First-principles data

* YZn2Sn2 in Cmcm: DFT (r2SCAN) bulk modulus 70 GPa
* PdN2F3 in C2/m: r2SCAN+rVV10 bulk modulus 23 GPa
* Ti2CrIr in P4/mmm: DFT (r2SCAN) bulk modulus 187 GPa
* LaHf₂CuP₄ (lanthanum hafnium copper phosphide) in Cmcm, no. 63: DFT (r2SCAN) bulk modulus 110 GPa